Simulation summary

Y-substituted polar orthorhombic HfO2 with Y on 6.25% of cation sites and 1.56% of the O sites vacant to compensate it, in-plane cell vectors of the polar phase's (111) plane scaled by -1% biaxial strain, own orientation of lowest energy, one special quasi-random Hf30Y2O63 cell; HSE06 on r2SCAN+rVV10 geometries (remark: not checked against measurements); shift of the highest occupied level from its position in the polar Pca2_1 film, using anion alignment 0.00 eV; CBO with respect to the polar Pca21 film, aligned at the anions 0.00 eV
a shorted capacitor of polar (Pca21) ZrO2 (111) between Cr(111) electrodes, 6 cation planes thick, bcc Cr strained to fit the film, abrupt single-domain model, polarization counted from cubic fluorite; r2SCAN+rVV10 (remark: not checked against measurements; the electrode is strained by up to 6.5%; an electrode reconstructed); out-of-plane polarization at the film center normalized to the bulk value 121 %